We ran r2SCAN+rVV10 on Rb2RaBr4 (space group I-42d) and found that its formation energy per atom is -2.22 eV atom⁻¹. When YPt4In6 (space group I-42m) is calculated with r²SCAN, the bare intraband plasma frequency ħω_p is 2.90 eV, the minimum principal-axis bare plasma energy ħω_p,min is 2.54 eV, the energy of the lowest-lying plasmon is 11.94 eV, the solar absorptance αs (opaque) is 49 %, the visible light transmission (VLT) through a 10 nm film is 16 % and the energy width ΔE of the hyperbolic window is 0.00 eV. When CaLa2CoO6 (calcium lanthanum cobalt oxide) (space group P-1, triclinic) is calculated with r2SCAN+U shifted to the HSE06 gap, the n(589 nm) at 35° from the b axis is 2.34, the refractive index (589 nm, 55° from c) is 2.40 and the refractive index (589 nm, 47° from c) is 2.40. We ran r²SCAN on CaBi15Ti12O48 (space group P1) and found that its distance between the nearest titanium and oxygen atoms is 1.74 Å, its distance between the nearest bismuth and oxygen atoms is 2.19 Å and its distance between the nearest calcium and oxygen atoms is 2.36 Å. When V5Ge (space group Cmmm) is calculated with r²SCAN, the cell volume per atom is 13.4 Å³ per atom. We ran r²SCAN on the Ba-Ir-Al compound BaIrAl4 (space group Pmma, orthorhombic) and found that its rigidity modulus is 41.5 GPa, its Young's modulus of elasticity is 102 GPa, its Poisson's ratio ν is 0.22, its density is 5.59 g/cc, its incompressibility K is 58.0 GPa and its universal anisotropy index A^U is 0.70. When C10H8N6Se2Zn (space group Cmce, orthorhombic) is calculated with r2SCAN + spin-orbit coupling, the spin-orbit-induced spin splitting in the valence band is 0.00 meV, the spin-splitting parameter α of the valence band is 0.00 eV Å, the conduction-band spin splitting Δc is 0.00 meV and the spin-splitting coefficient αCB is 0.00 eV Å. When the Mg-Hf-Bi compound MgHfBi (space group P4/nmm, tetragonal) is calculated with r²SCAN, the incompressibility is 70 GPa. When Mg5Zn (space group Cm) is calculated with r²SCAN (remark: metallic, and in good metals electrons carry most of the heat), the bulk-to-shear modulus ratio is 2.27, the longitudinal speed of sound is 5.24 km s⁻¹, the sound velocity vT (shear mode) is 2.76 km s⁻¹, the mean sound velocity vm is 3.09 km s⁻¹, the θD is 334 K and the glass limit of κ_lat is 0.79 W/m·K. We ran r²SCAN on the Mg-Cu-In compound Mg6Cu2In (space group Immm, orthorhombic) and found that its L* (CIELAB colour) is 93, its a* value is -1, its CIE b* is 1 and its C* (CIELAB color) is 1. We ran r2SCAN+rVV10 on SrAg2SnSe2S2 (space group C2, monoclinic) and found that its C46 is -0.6 GPa. When the Y-Zn-Ga compound Y3ZnGa3 (space group C2/m, monoclinic) is calculated with r²SCAN, the magnetization is 0.049 T and the spin polarisation P(EF) is 29 %. We ran r²SCAN on LaNiRhGaSb (space group P4/nmm, tetragonal) and found that its cell volume per atom is 19.7 Å³ per atom. We ran r2SCAN+rVV10 on C13H10I2N2O (space group C2/c) and found that its hull distance is 269 meV/atom, its E_coh is 5.02 eV atom⁻¹, its density is 2.39 g/cc and its E_form (SOC) is -0.058 eV atom⁻¹. When GaHfMoO6 (gallium hafnium molybdenum oxide) (space group P4_2nm, tetragonal) is calculated with r2SCAN+U, the maximum sphere-projected spin moment is 0.55 μ_B, the mean spin splitting ⟨ΔEs⟩ of the filled bands (topmost 1 eV) is 0.033 eV, the mean spin splitting ⟨ΔEs⟩ of the empty bands (lowest 1 eV) is 0.045 eV and the energy of the lowest competing magnetic order relative to the lowest altermagnetic order is 0.1 meV per magnetic atom. We ran r²SCAN on NaSnS2 (sodium tin sulfide) (space group R-3m, rhombohedral) (remark: metallic, and in good metals electrons carry most of the heat) and found that its bulk-to-shear modulus ratio is 1.78, its longitudinal speed of sound is 4.58 km s⁻¹, its sound velocity vT (shear mode) is 2.59 km s⁻¹, its mean sound velocity vm is 2.88 km s⁻¹, its θD is 307 K and its glass limit of κ_lat is 0.69 W/m·K.